Q: What does r²SCAN give for a neutral Cd vacancy (next to 2 Cl and 4 O) in Cd5B3O9Cl [Cm] (36-atom cell)?
A: The calculated largest energy gap near the Fermi level is 2.554 eV and the calculated energy separation between the highest filled and lowest empty states is 0.000 eV.

Q: What does HSE06 give for the PtFe3 (0001) surface [R-3m, #166] (t_film = 5.2 Å)?
A: The calculated VBM–CBM gap is 0.00 eV.

Q: What does HSE06 give for a (010)-oriented slab of Mo4Nb (t_film ≈ 9 Å, surface ∥ parent {110}_cubic, outermost Mo → W)?
A: The calculated VBM–CBM gap is 0.00 eV.

Q: What does r²SCAN give for CuAg3Co2 [P3m1, #156]?
A: The total magnetic moment per atom is 0.63 μ_B/atom.

Task: estimate the r2SCAN+rVV10 result for a neutral phosphorus antisite on the arsenic site (P_As) in ordered NbAs0.25P0.75 [Pc, #7] (32-atom supercell, referenced to the pure elements).
Answer: defect formation enthalpy ΔHf -0.68 eV

Q: What does r²SCAN give for the (110) surface of CrTiZrN3 [I4mm] (6.5 Å film)?
A: The total magnetic moment per atom is 0.49 μ_B/atom.

Task: estimate the SevenNet-l3i5 (machine-learned potential) result for a copper substitutional on platinum (Cu_Pt) in PtAs [P-3m1, #164] (1-in-18 replacement).
Answer: substitutional energy 1.18 eV

Task: estimate the r²SCAN result for the Os2YSi2 (100) surface [I4/mmm, #139] (t_film = 6.2 Å).
Answer: surface energy σ 2.59 J/m2

Task: estimate the HSE06 result for a neutral indium antisite on the gallium site (In_Ga) (site 2 of 7) in ordered In0.125Ga0.875As [Pm, #6] (32 atoms/cell).
Answer: calculated largest energy gap near the Fermi level 1.107 eV and calculated energy separation between the highest filled and lowest empty states 1.107 eV

Task: estimate the HSE06+D3(BJ) result for an iridium substitutional on niobium (Ir_Nb) (site 1 of 3) in NbSe2 [P-6m2, #187] (1-in-12 replacement).
Answer: mean density of states in a window of roughly ±0.4 eV centred on EF 0.476 states/eV per atom

Task: estimate the PBEsol result for a titanium substitutional on nickel (Ti_Ni) in Ni3Si [Pm-3m, #221] (1-in-24 replacement).
Answer: substitutional energy 0.16 eV

Q: What does MGGAC give for Hf3Si2 [P4/mbm, #127]?
A: The mean density of states in a window of roughly ±0.4 eV centred on EF is 0.580 states/eV per atom.

Q: What does PBEsol give for PbSn3O8 [Pm, #6]?
A: The harmonic mean of the directional hole effective masses is 1.918 m₀ and the energy of mixing ΔE_mix (reference states: PbO2 and SnO2, both in space group Pnma) is 9.841 meV per atom.

Q: What does PET-OMat-S (machine-learned potential) give for neutral interstitial barium (Ba_i) in Cr2Ba3S6 [R-3c, #167] (44-atom supercell, referenced to the pure elements) (remark: not the ground state)?
A: The defect formation enthalpy ΔHf is 0.62 eV.

Task: estimate the PET-OMat-S+D3(BJ) (machine-learned potential) result for TiHf2S3Se3 [R3, #146].
Answer: formation energy per atom -1.42 eV atom⁻¹

Q: What does PBEsol give for the (001) surface of FePtNi [C2] (10.6 Å film)?
A: The total magnetic moment per atom is 1.28 μ_B/atom.